First-principles data

layer of O adatoms on Sc-terminated ScSi(010), axes c < a < b, 10.3 O atoms/nm² by rev-vdW-DF2 (remark: this method missed its lab check on pure metals; metastable, as a structure with a displaced host atom lies lower) => mean adsorption energy per O atom (O taken from gaseous H2O minus H2, negative if exothermic) -1.73 eV
layer of atomic O on the N-terminated ε-TaN(10-11) surface, θ_O = 4.8 atoms/nm² by r2SCAN+rVV10 on rescaled rev-vdW-DF2 geometries (remark: the same calculation in rev-vdW-DF2 missed its lab check on pure metals) => mean adsorption energy per O atom (O taken from gaseous H2O minus H2, negative if exothermic) -2.08 eV
O-covered Pd(111) surface, θ_O = 10.1 atoms/nm² by rev-vdW-DF2 (remark: this method missed its lab check on pure metals) => mean adsorption energy per O atom (O taken from gaseous H2O minus H2, negative if exothermic) 1.49 eV